Calculated properties

Crystal  System  Functional  Remark  Transition level above valence band of monolayer WS2 (-3/-4) [eV]
tungsten vacancy close to the a-HfO₂/ML-WS₂ interface  depth 3.1 Å in the WS₂ monolayer from interface 2, 6 S neighbours  TASK  one site in one model; one charge is only metastable; the carrier is trapped on other atoms nearby; not converged with the cell's size; the same calculation in HSE06 missed its lab check  2.51